In7NP3As3 (space group Imm2), Ga atom occupying an In lattice site (Ga_In) (site 7 of 7), 1 out of 14 by hybrid DFT (HSE06) => theoretical largest eigenvalue gap in the neighborhood of the Fermi level 0.438 eV, theoretical energy gap between occupied and unoccupied states 0.438 eV
ZrRhAs (space group F-43m) by DFT-PBEsol => lowest zone-centre optic mode frequency (negative when imaginary) 196.1 cm⁻¹
MgCd4S3Se2 (space group P1), neutral Se vacancy (next to 3 Cd and 1 Mg), 30-atom cell, from the pure elements by DFT-PBEsol => defect formation enthalpy ΔHf 2.77 eV
NH4At (space group P-43m), (110) surface, 12.3 Å thick by hybrid DFT (HSE06) => conduction band minimum below the vacuum level 2.26 eV
BaTa2S6 (space group C2/m) by PET-MAD-S 1.6 (machine-learned potential) => enthalpy of formation -1.36 eV per atom
Ag2ZnSiO4 (space group Pc), Au substituting for Zn, 1 in 4 by DFT (r2SCAN) => total spin magnetic moment of the cell 1 Bohr magnetons, highest spin moment of any atom 0.247 Bohr magnetons
LiLa2AuO2Se2 (space group P-4m2), Cd atom occupying a Li lattice site (Cd_Li), 1 out of 4 by hybrid DFT (HSE06) => theoretical largest eigenvalue gap in the neighborhood of the Fermi level 1.696 eV, theoretical energy gap between occupied and unoccupied states 0.000 eV
paratellurite (tellurium(IV) oxide), Co atom occupying a Te lattice site (Co_Te), 1 out of 8 by hybrid DFT (HSE06) (remark: doubtful) => theoretical largest eigenvalue gap in the neighborhood of the Fermi level 1.205 eV [experimental value: undoped TeO2 (α, P41212): optical gap 3.75 eV]
V6Ga2C (space group I4/mmm), (101) surface, 13.2 Å film by SG4 (remark: doubtful: it includes the strain energy of another functional's geometry) => surface energy σ 2.61 J/m²
Zr4NiCu (space group P4/mcc), (101) surface, 4.0 Å film by PET-OMat-S (machine-learned potential) => surface energy σ 1.62 J/m²
Ag5In2Sn2 (space group P-1) by DFT-PBEsol => a-axis length 3.097 Å, unit-cell edge length b 5.407 Å, unit-cell parameter c 11.50 Å, calculated density 9.240 g/cm^3, average nearest-neighbor distance 2.856 Å, shortest interatomic distance d_min 2.842 Å
Cd2HgZnS4 (space group Pmm2), neutral Zn-on-Cd antisite, 32-atom cell, from the pure elements by DFT (r2SCAN) => defect formation enthalpy ΔHf -0.27 eV
LaFe2 (space group Fd-3m), neutral vacant La site (Vac_La), supercell size: 24 atoms by HSEsol => electronic DOS in a window of about ±0.4 eV centered on the Fermi energy 0.601 states/eV per atom, spin polarization P close to the Fermi level -47.64 %, highest spin moment of any atom 2.895 Bohr magnetons
Ta4NbC4 (space group I4/m), (001) surface, 8.9 Å film by DFT (r2SCAN) (remark: doubtful) => electronic DOS in a window of about ±0.2 eV centered on the Fermi energy 0.373 states/eV per atom
ZnInF6 (space group R-3) by hybrid DFT (HSE06) (remark: doubtful: it includes the strain energy of another functional's geometry) => enthalpy of formation -2.03 eV per atom
Co5Ni2Ga (space group Amm2), neutral Ni-on-Co antisite defect (Ni_Co) (site 1 of 3), 32-atom supercell, referenced to the pure elements by SevenNet-0 (machine-learned potential) => defect formation enthalpy ΔHf 0.10 eV
fergusonite lutetium orthotantalate (space group C2/c), Re atom occupying a Lu lattice site (Re_Lu), 1 out of 4 by mBEEF (remark: doubtful: it includes the strain energy of another functional's geometry) => energy of substitution 10.72 eV
RuSeTe (space group P21/c), (100) surface, 12.3 Å thick by LAK => theoretical bandgap 0.93 eV
Li8S3O (space group Pm-3m) by AM05 => atomic volume 13.4 Å³ per atom
TaMo2S6 (space group Cm), ultrathin sheet, 1 layer thick by vdW-DF-cx => electronic DOS in a window of about ±0.2 eV centered on the Fermi energy 0.308 states/eV per atom
MgCdHg2Te4 (space group R3m), Al atom occupying a Cd lattice site (Al_Cd), 1 out of 4 by DFT (r2SCAN) (remark: doubtful) => energy of substitution 0.77 eV
Y6In2NO (space group Fm-3m) by DFT-PBEsol => electronic DOS in a window of about ±0.4 eV centered on the Fermi energy 0.465 states/eV per atom
TlSn2Br5 (space group Fmmm), Sb atom occupying a Sn lattice site (Sb_Sn), 1 out of 8 by DFT (r2SCAN) (remark: doubtful) => energy of substitution 1.69 eV
Cs3OsO4 (space group I4/mmm), neutral Cs vacancy (8-fold site), 32-atom cell, from the pure elements by DFT-PBEsol => defect formation enthalpy ΔHf 1.84 eV